Calculated properties

Crystal & Space group & Method & Computed absorption onset energy minus bandgap [eV] & Direct absorption edge (α = 10 μm⁻¹) [eV] & Direct absorption coefficient at 589 nm [per μm] & Maximum theoretical PV efficiency for a 0.5-micrometer-thick absorber (direct absorption only) [%] \\
\hline
Bi3IrS6 & P2_1/m & r2SCAN+rVV10 shifted to the HSE06 gap & 0.26 & 1.86 & 11 & 24.0 \\
AgMnO2 & C2/m & r2SCAN+U shifted to the HSE06 gap & 0.27 & 2.96 & 0.00 & 8.0 \\
CaAg6F8 & R-3 & r2SCAN shifted to the HSE06 gap & 0.29 & 4.58 & 0.00 & 8.3 \\
Ca2TaWO6 & P2_1/c & r2SCAN+U shifted to the HSE06 gap & 0.15 & 2.44 & 1.5 & 19.2 \\
C7H7ClCuNO2 & P2_1/c & r2SCAN+rVV10 shifted to the HSE06 gap & 0.07 & 3.46 & 0.00 & 9.7 \\
Pb4GaSb3O13 & R3m & r2SCAN shifted to the HSE06 gap & 0.67 & 3.85 & 0.00 & 4.2 \\
K2LiPu3O12 & R-3m & r2SCAN shifted to the HSE06 gap & 0.39 & 3.03 & 0.00 & 6.2 \\
MgAm2VO6 & C2/m & r2SCAN+U shifted to the HSE06 gap & 0.25 & 2.54 & 0.00 & 11.4 \\
Ag2HgSiSe4 & I-42m & r2SCAN+rVV10 shifted to the HSE06 gap & 0.08 & 2.18 & 9.0 & 27.4 \\
Y2PoO2 & I4/mmm & r2SCAN shifted to the HSE06 gap & 1.16 & 2.55 & 0.00 & 6.2 \\
BaLu2S4 & Pnma & r2SCAN shifted to the HSE06 gap & 0.89 & 4.11 & 0.00 & 1.9 \\
Ca8P5Br & I-4 & r2SCAN shifted to the HSE06 gap & 0.15 & 2.81 & 0.00 & 10.8 \\
La3PSe6 & Cmc2_1 & r2SCAN+rVV10 shifted to the HSE06 gap & 0.17 & 2.60 & 0.00 & 13.8 \\
Cs2RhF6 & I4/mmm & r2SCAN shifted to the HSE06 gap & 2.84 & 5.32 & 0.00 & 1.7 \\
CaCrO3 & P-1 & r2SCAN+U shifted to the HSE06 gap & 0.13 & 2.51 & 0.20 & 18.0 \\
NaCaBi & P-62m & r2SCAN shifted to the HSE06 gap+SOC & 0.25 & 1.63 & 26 & 6.2 \\